formula & space group & system & method & remark & net spin moment [μB/atom] \\
\hline
rhombohedral TiTaV$_2$O$_6$ & R3, no. 146 & - & hybrid DFT (HSE06) & doubtful & 0.50 \\
gamma-Ni$_2$SiO$_4$ & - & - & DFT (r2SCAN) & - & 0.57 \\
monoclinic MnNi$_{10}$ & C2/m, no. 12 & +3.6% uniaxial strain along [010] & vdW-DF2 & - & 0.78 \\
tetragonal NpGa$_3$ & P4/mmm, no. 123 & +2.25% uniaxial strain along [110] & DFT (PBEsol) & not the ground state & 0.00 \\
tetragonal Fe$_6$Cu$_3$PdNi$_2$ & P4/mmm, no. 123 & -0.75% biaxial strain in the (001) plane & hybrid DFT (HSE06) & - & 1.67 \\
tetragonal Ru$_2$CoPt$_4$Cu & P4/mmm, no. 123 & - & DFT (PBEsol) & - & 0.48 \\
TiWAl10 & P312 & +1% biaxial strain in the (0001) plane & DFT (r2SCAN) & doubtful & 0.10 \\
tetragonal Co$_6$PtPd & P4/mmm, no. 123 & - & DFT (LDA) & - & 1.39 \\
monoclinic Co$_4$NiPt$_4$Cu & Cm, no. 8 & at 6 GPa & HSE12s & - & 1.08 \\
tetragonal Mn$_2$IrRh$_2$PtAl$_2$ & P-4m2, no. 115 & P-4m2 order with 67% unlike pairs & r2SCAN+rVV10 & - & 1.14 \\
TiNbO4 & I-4m2 & - & DFT (PBEsol) & - & 0.09 \\
tetragonal Eu$_2$Au$_4$AgSn$_3$ & P-4m2, no. 115 & - & DFT (r2SCAN) & - & 1.40 \\
orthorhombic Pd$_3$Co$_5$ & Pmm2, no. 25 & - & BEEF-vdW & - & 1.25 \\
orthorhombic CeCuHf$_2$N$_4$ & Cmcm, no. 63 & - & HISS & - & 0.12 \\
orthorhombic MgV$_2$O$_4$ & Cmcm, no. 63 & spins ferromagnetic & hybrid DFT (HSE06) & - & 0.57 \\
cubic Gd$_3$SnC & Pm-3m, no. 221 & - & optPBE-vdW & - & 4.28 \\